Calculated properties

compound & space group & system & theory & remark & result \\
\hline
beta-gallia & C2/m & Ga-site Rh (Rh$_{\mathrm{Ga}}$), Ga site in a shell of 6 O, mean radius 2.00 Å, charge states +1 and 0 with net moments of 1 μB and 0 μB respectively & DFT (r2SCAN) & such energies were too low in their lab check & vertical emission energy for radiative electron capture at charge state +1 1.35 eV; vertical optical ionization energy, electron to the conduction band, initial charge state 0 2.70 eV \\
gas-phase oxidative addition Ru(cymene) + H2S → RuH(cymene)(SH) & - & cymene: p-cymene & ωB97M-V//ωB97X-D3(BJ) (ωB97X-V for some structures) & this method missed its lab check on activation energies & ΔH‡(298 K) relative to separated reactants on the triplet surface -82.4 kJ/mol \\
near-interfacial O vacancy in the Al$_{2}$O$_{3}$/InP(001) heterostructure (In-terminated substrate) & - & 4.6 Å into the amorphous Al2O3 from interface 1, the upper cation-terminated (001) face of InP against Al2O3, at a site bonded to 3 Al, Fermi level at the VBM of InP, against O2 molecules & HISS & one site in one model; a charge may be bound only by the small cell; a lower structure may be missing; not checked against measurements & defect formation energy in charge state +2 0.50 eV \\
dissociation of adsorbed Co(CO)$_{4}$ into adsorbed Co(CO)$_{3}$ and CO on the Co/Si-terminated CoSi(100) surface bearing 12.8 H atoms per nm² & - & slab area 1.17 × 10⁻¹⁴ cm² per cell & harmonic transition-state theory on RPBE//rev-vdW-DF2 & may be too fast, as any rise to the separated fragments isn't counted; further bonds break past the saddle & log₁₀ of the reaction probability per gas-surface collision at 300 °C, without blocking by the layer -11.1 \\
As dangling bond (backed by two Ga and one In) with Se in place of the As near the interface of Al2O3 on In0.5Ga0.5As(110) & - & 0.6 Å beneath interface 1 in In$_{0.5}$Ga$_{0.5}$As, upper (110) In$_{0.5}$Ga$_{0.5}$As–Al$_{2}$O$_{3}$ interface & DFT (r2SCAN) & one site in one model; shallow levels aren't counted & charge state stable throughout the band gap of In$_{0.5}$Ga$_{0.5}$As 0.00 e \\
reaction AlH3(N(CH3)3)* → AlH3* + N(CH3)3* on Al/Sc-terminated Al3Sc(111) precovered with 5.2 I per nm² & - & slab area 1.16 × 10⁻¹⁴ cm² per cell & harmonic transition-state theory on r2SCAN+rVV10//rev-vdW-DF2 & the same calculation in rev-vdW-DF2 missed its lab check on clean surfaces' barriers; the layer rearranges into a higher form than its reference, and a lower one may exist; no saddle was found on the path; may be too fast, as any rise to the separated fragments isn't counted & log10 of the forward rate coefficient in s⁻¹ at 200 °C 1.4; log10 of the forward rate coefficient in s⁻¹ at 300 °C 3.8; log10 of the forward rate coefficient in s⁻¹ at 400 °C 5.5 \\
polar Pca2_1 HfO$_{2}$(001) slab between the Ti faces of two TiN(111) electrodes shorted together & - & 8 cation planes thick, rock-salt TiN strained to fit the film, abrupt single-domain model, polarization counted from cubic fluorite, polarized from bottom to top, with one O moved from the film's outermost layer into the electrode at the bottom interface, one per 79 Å², neutral cell & spin-polarized r2SCAN+rVV10 on geometries relaxed without spin & the same calculation in r2SCAN+rVV10 missed its lab check; an electrode reconstructed; the defect may be spread over several sites; includes a slide or shear of the stack & total-energy change for uptake of that oxygen atom by the electrode 0.60 eV \\
substitutional S on the Cu site at the coincidence-site interface of Al-terminated θ-CuAl$_{2}$(001) and O-terminated α-quartz SiO$_{2}$(0001) & - & substituting for Cu 1.1 Å from the interface plane, one solute atom per 1.08 nm², matched at 3:5 surface cells, rotated by 15°, SiO$_{2}$ strained by 3.5% and -0.4% & DFT (r2SCAN) & not checked against measurements; an idealized interface, with no sites tried inside the SiO2; the partner has distorted & segregation energy from its most stable form, off the lattice sites beside an empty Cu site, in bulk CuAl2 (negative if bound) -2.11 eV \\
hydroxylated hexagonal La2O3(0001), with 10.0 OH per nm² & - & reaction OH* + tBuOH → OtBu* + H2O (surface group's replacement), 1.20 nm² cell & HSE06-D3(BJ)//r2SCAN+rVV10 & not checked against measurements; the product isn't quite the equation's & energy change on going from the separated reactants to the separated products -0.12 eV; energy of reaction from isolated reactants to adsorbed products, before any product desorbs -0.72 eV; energy required to desorb the gaseous product 0.60 eV \\
reaction Cu(hfac)2(g) + 5/2 [AlH(CH3)2]3(g) → CuAl(s) + Al(hfac)(CH3)2(g) + 11/2 AlH2(CH3)(g) + 7/2 CH3CCH(g) + 2 CO(g) + 6 HF(g) & - & hfac: hexafluoroacetylacetonate & ωB97M(2) with measured sublimation enthalpies and rev-vdW-DF2's formation energy of the solid & the same calculation in ωB97M-V missed its lab check & 298 K reaction enthalpy 10.46 eV \\
breaking of the silicon–oxygen bond of Si(OH)$_{3}$–OB(OH)$_{2}$, a molecular model of borosilicate glass, by H$_{3}$PO$_{4}$ together with the H$_{3}$O⁺ ion in water & - & associative reaction path, 1 M etchant as a preformed complex, 3 added explicit waters & PBE0-D3(BJ)/SMD//B3LYP-D4 & this method missed its lab check; the change with temperature is unreliable & log10(k$_{Eyring}$/s⁻¹) per bond at 80 °C with 1 mol/L pre-associated etchant 1.9; log10(k$_{Eyring}$/s⁻¹) per bond at 160 °C with 1 mol/L pre-associated etchant 1.6 \\
low-cristobalite SiO$_{2}$(101) carrying 4.9 single (Q³) SiOH groups per 100 Å² & - & reaction O-InMe2* + H → O-InMe* + CH4 (ligand's removal by a hydrogen atom; following O-H* + InMe3 → O-InMe2* + CH4; the grafted In is bonded to one O and one OH of the surface), simulation box cross-sectional area: 1.63 nm2 & HSE06-D3(BJ)//r2SCAN+rVV10 with a CCSD(T) cluster correction & not checked against measurements; a lower path may exist & saddle-point energy relative to the reactant asymptote -0.13 eV; activation barrier for the reverse reaction, starting from the adsorbed products 1.81 eV; overall barrier height including desorption, max(E$_{j}$ − E$_{i}$) over all states i and later states j 0.22 eV \\
aluminium antimonide & F-43m & Mn interstitial (Mn$_{\mathrm{i}}$), optimal growth conditions for doping, Mn at -0.45 eV on a chemical-potential scale where the pure element is 0 & r2SCAN+rVV10 with HSE06 band edges & a lower state may be missing; the guest may have taken a host atom's site; not checked against measurements & E$_{form}$ at the VBM (q = -1) 3.87 eV \\
a single Ni adatom at an A step (with a square microfacet) of Mg(0001) & - & - & r2SCAN+rVV10 & the adatom is metastable, as it's lower once it enters or rearranges the surface & energy change for attachment to the step from the lower terrace, relative to the terrace site -1.016 eV \\
Zn$_{3}$MgSe$_{4}$ & P-43m & Mg-site Be (Be$_{\mathrm{Mg}}$), ordered alloy, elemental reference states for all atomic chemical potentials & hybrid DFT (HSE06) & not checked against measurements & energy of defect formation with the Fermi level at the gap centre 1.00 eV; favoured charge state with the Fermi energy at the middle of the band gap 0.00 e; E$_{form}$ at the VBM (q = 0) 1.00 eV \\
a free-standing (110) film of 6 cation layers cut from rutile (P42/mnm) TiO2 & - & 2×1 cell, bare, doped with 1 Zr for Ti per 38 Å² cell, dopants in the outermost cation layer & one-shot HSE06 on r2SCAN+rVV10 orbitals and geometries & not checked against measurements; the k-mesh can miss a band edge & IP (surface near the dopants) 8.01 eV; IE (face away from the dopants) 8.34 eV \\
zinc-blende SiGe & - & P–O defect pair (P$_{\mathrm{Ge}}$–O$_{\mathrm{i}}$), an ordered alloy, charge -1, C2v symmetry, local vibrational mode: the 4th highest of 8 & DFT (r2SCAN) & - & KE(defect P)/KE(mode) 0.36; higher of the kinetic energy distribution (KED) fractions for the 2 silicon atoms 2.28 Å from the defect's phosphorus 0.18; lesser of the fractional contributions to the mode kinetic energy from the 2 Si neighbours 2.28 Å away from the P of the defect 0.18; higher of the kinetic energy distribution (KED) fractions for the 2 silicon atoms 1.72 Å from the defect's oxygen 0.06; lesser of the fractional contributions to the mode kinetic energy from the 2 Si neighbours 1.72 Å away from the O of the defect 0.06; angle between ⟨100⟩ and the displacement of the defect P atom 0 degrees \\
exit-channel complex of the protolysis PtF$_{6}$(g) + N$_{2}$H$_{4}$(g) → Pt(NH$_{2}$NH)F$_{5}$(g) + HF(g) & - & 2S+1 = 3 & ωB97X-D3(BJ) & - & entropy relative to the separated reactants at 298 K and 1 bar -117.6 J/(mol K); Hirshfeld fragment charge (first reactant) -0.49 e; sum of atomic spin populations over the first reactant 1.03 \\
beta-trisilicon tetranitride & - & O–Si defect pair (O$_{\mathrm{N}}$–Si$_{\mathrm{N}}$), charge -1, spin 1/2, on the N site with 3 Si at a mean 1.74 Å and the N site with 3 Si at a mean 1.74 Å, about C1 symmetry, nucleus: O with 2 Si at 1.59 to 1.66 Å, part of the defect, 2.54 Å from the atom with the most spin & hybrid DFT (HSE06) & - & principal component of A(¹⁷O) with the smallest absolute value -45.9 MHz; principal component of A(¹⁷O) with the second-largest magnitude -46.6 MHz; ¹⁷O principal hyperfine coupling constant (largest in magnitude) -69.3 MHz; core-polarization contribution to the ¹⁷O isotropic hyperfine coupling constant 5.31 MHz \\
clean Mo(110) surface & - & band of the antisymmetric deformation of CH3 bonded to Al and Mo (the lower in wavenumber of 2 such; one mode per cell) at the reacting site after the step AlMe3 → AlMe2* + Me*, computational cell 1.1 nm² in area & DFT-PBEsol & not checked against measurements; the product may have lower forms & I$_{IR}$ per cell (E ⊥ surface) 2.4 km/mol \\
missing O atom with N added, near the boundary of amorphous Hf$_{0.5}$Zr$_{0.5}$O$_{2}$ on amorphous SiO$_{2}$ & - & 1.2 Å into the a-Hf$_{0.5}$Zr$_{0.5}$O$_{2}$ from interface 1 & TASK & one site in one model; a metastable level in HSE06; the defect moves or rebonds away from this site; includes a wider rearrangement of the stack; the same calculation in HSE06 missed its lab check & +1/0 CTL referenced to the VBM of amorphous Hf$_{0.5}$Zr$_{0.5}$O$_{2}$ 1.28 eV \\
clean Rh(111) surface & - & band of the symmetric Co-C stretch of CH bonded to two C and Co (one mode per cell) at the reacting site after the step CoCp(CO)2 → Co(C5H5)(CO)* + CO*, computational cell 1.0 nm² in area & r2SCAN+rVV10 & such values missed their lab check in r2SCAN+rVV10; the product may have lower forms & wave number (harmonic) 407 cm⁻¹; harmonic frequency of the deuterated isotopologue (D replacing H) 392 cm⁻¹ \\
sixfold-coordinated site on ScF$_{3}$(100) & - & reaction Sc* + 3 F* + 2 Ga(NMe2)3(g) → Sc vacancy + ScF(NMe2)2(g) + 2 GaF(NMe2)2(g) at a top Sc atom (originally bonded to 6 F), periodic surface cell, 1.62 nm² in area & rev-vdW-DF2//r2SCAN+rVV10 & r2SCAN+rVV10 missed its lab check on which materials etch; includes a rearrangement of the surface; the vacancy's form may be peculiar to r2SCAN+rVV10 & overall ΔE per removed atom 5.46 eV \\
amorphous In-Ga-Zn oxide (In:Ga:Zn = 5:1:3) & - & Zn atom (neighbours O at 1.90, 2.03, 2.06 and 2.20 Å; H at 1.73 Å; nearest metal Zn at 2.93 Å; 1.73 Å from the defect) at interstitial H (charge -1; as H on metal; nearest metals Zn at 1.7 Å, Zn at 1.9 Å, In at 2.3 Å, Ga at 2.4 Å and Zn at 3.1 Å) & HSE06 ΔSCF on r2SCAN geometries & not checked against measurements; a learned potential made the glass; usually not the lowest form at this charge; without the cell's charged background, about 0.2 eV higher per unit of positive charge & Zn 2p core-level binding energy shift relative to the Zn average in the defect-free film 0.09 eV \\